Task: estimate the GGA-PBE result for Zr4C3N (R-3m) (remark: doubtful: it includes the strain energy of another functional's geometry).
Answer: E_f -1.15 eV/atom